{"compound": "In2BiTe", "space_group": "Cmcm", "method": "hybrid DFT (HSE06)", "calculated band gap [eV]": 0.00}
{"compound": "Ba4CaMn2O9", "space_group": "P321", "method": "hybrid DFT (HSE06)", "calculated band gap [eV]": 4.12}
{"compound": "Fr2RbLuF6", "space_group": "Fm-3m", "method": "hybrid DFT (HSE06)", "calculated band gap [eV]": 7.77}
{"compound": "HfTiF6", "space_group": "R-3m", "method": "GW (G0W0 from r2SCAN)", "calculated band gap [eV]": 3.09}